{"compound": "rock-salt MgO with 2 Be for Mg in 16 formula units", "system": "one quasi-random cell, (111) film clamped to the lattice of TiN, space group P1, pseudocubic axes a ≤ b ≤ c", "method": "r²SCAN+rVV10", "remark": "not checked against measurements; includes local shifts around the defects", "average a-axis polar displacement of magnesium atoms [Å]": 0.027, "average b-axis polar displacement of magnesium atoms [Å]": 0.028, "c component of the average Mg polar displacement [Å]": 0.015, "formal-charge ionic polarization [μC cm⁻²]": 20.6}
{"compound": "NaCl-type MgO with 3 Be substituted for Mg per 16 formula units", "system": "single SQS, zero stress, space group P1, pseudocubic axes with a ≤ b ≤ c", "method": "DFT-PBEsol", "remark": "not checked against measurements; includes local shifts around the defects", "average a-axis polar displacement of magnesium atoms [Å]": 0.020, "average b-axis polar displacement of magnesium atoms [Å]": 0.016, "c component of the average Mg polar displacement [Å]": 0.044, "formal-charge ionic polarization [μC cm⁻²]": 22.5}
{"compound": "rock-salt MgO with 1 Be for Mg in 16 formula units", "system": "(111) film at +1% biaxial strain, space group Cm, pseudocubic axes a ≤ b ≤ c", "method": "DFT-PBEsol", "remark": "not checked against measurements; includes local shifts around the defects", "average a-axis polar displacement of magnesium atoms [Å]": 0.018, "average b-axis polar displacement of magnesium atoms [Å]": 0.019, "c component of the average Mg polar displacement [Å]": 0.019, "formal-charge ionic polarization [μC cm⁻²]": 11.8}
{"compound": "NaCl-type MgO with 4 Be substituted for Mg per 16 formula units", "system": "one quasi-random cell, (001) film clamped to the lattice of VN, space group P1, pseudocubic axes a ≤ b", "method": "DFT-PBEsol", "remark": "not checked against measurements; includes local shifts around the defects", "average a-axis polar displacement of magnesium atoms [Å]": 0.033, "average b-axis polar displacement of magnesium atoms [Å]": 0.038, "c component of the average Mg polar displacement [Å]": 0.090, "formal-charge ionic polarization [μC cm⁻²]": 48.5}